r2SCAN+rVV10 predicts that the reaction SiHCl(g) → SiHCl* (addition to dangling bonds; the Si atom bridges the two sites) at two bonded surface atoms (bare Si and bare Si) on otherwise H-covered Si(110) (1.25 nm² cell) has a zero-point correction to ΔE_rxn, from the separated reactants to the product of 0.12 eV.